Task: estimate the DFT (r2SCAN) result for the orthorhombic ordered MgSn0.5Ge0.5N2 (210) surface in Pmn21, No. 31.
Answer: surface formation energy 1.74 J m⁻²

Q: What does DFT (r2SCAN) give for the Ag (100) surface?
A: The surface formation energy is 1.01 J m⁻².
Measurements on Ag (Fm-3m) find a mean surface energy of 1.14 J/m².

Task: estimate the r²SCAN+rVV10 result for the orthorhombic AsCsSe4Sr (101) surface in P212121, No. 19.
Answer: surface formation energy 0.30 J m⁻²

Task: estimate the DFT (r2SCAN) result for the cubic Ba2IrO6Sc (110) surface in Fm-3m, No. 225.
Answer: surface formation energy 1.40 J m⁻²

Task: estimate the r²SCAN+U result for the orthorhombic CuNaO2 (001) surface in Amm2, No. 38 (remark: may be polar).
Answer: surface formation energy 0.48 J m⁻²

Q: What does r²SCAN+rVV10 give for the cubic CdIn5O8 (111) surface in F-43m, No. 216?
A: The surface formation energy is 0.98 J m⁻².

Task: estimate the DFT (r2SCAN) result for the tetragonal CaIrRh (102) surface in P4122, No. 91.
Answer: surface formation energy 1.77 J m⁻²

Q: What does DFT (r2SCAN) give for the orthorhombic Ge4Nd4PbSnZn12 (010) surface in Pmm2, No. 25?
A: The surface formation energy is 0.76 J m⁻².